Computed values

When Pb at the Sn position (next to 2 Si and 2 Sn) in monoclinic Sn4Ge3Si5 (space group Pm) (1/8 substitution) is calculated with DFT (r2SCAN), the substitution energy E_sub is 0.55 eV.
We ran PET-OMat-S (machine-learned potential) on Pb substituting for Al in ZrCo2Al (space group Fm-3m) (1 in 8) and found that its substitution energy E_sub is 2.01 eV.